DFT results

[revTPSS] W (space group Pm-3n, cubic) (remark: doubtful: the average over energy may be far from the value at the Fermi level itself, and can even change the other way): density of electronic states g(E) within roughly 0.4 eV on either side of the Fermi level = 0.430 states/eV per atom
[HSEsol] Ag7 Au1 Cu1 Sn2 (space group Cm, monoclinic): average volume per atom = 17.3 Å^3/atom
[MACE-MPA-0+D3(BJ) (machine-learned potential)] Cu1 La1 S2 (space group P2_1/c, monoclinic), I_S defect (3-fold site), on 1 of 16 sublattice sites: ΔE_sub = 0.76 eV
[DFT-PBEsol] Al6 C3 N2 (space group R-3m, rhombohedral), Nb_Al defect (next to 1 N), on 1 of 24 sublattice sites (remark: doubtful): ΔE_sub = 1.77 eV
[PET-OMat-S (machine-learned potential)] Al1 Ni4 (001) surface (space group I4/m, tetragonal), 5.3 Å thin film: surface energy per unit area = 2.30 J/m2
[DFT-HSE06] MoPt2Ag (space group P4/mmm), neutral Ag vacancy, 32-atom cell, from the pure elements (remark: doubtful: it includes the strain energy of another functional's geometry): formation enthalpy = 1.30 eV
[PET-OMat-S (machine-learned potential)] Mg1 Se3 Y2 (space group I4/mmm, tetragonal): elastic constant C44 = 27.93 GPa, Poisson's ratio (Voigt–Reuss–Hill average) = 0.257, longitudinal sound velocity vl (polycrystalline) = 4.800 km/s, aggregate shear-wave velocity VS = 2.744 km/s, θD from the mean sound velocity = 318.3 K
[MACE-MPA-0 (machine-learned potential)] B2 Fe1 Nb2 (space group P4/mbm, tetragonal), neutral V_B defect, 30-site supercell, all Δμ = 0 relative to the elemental phases: formation enthalpy = 2.35 eV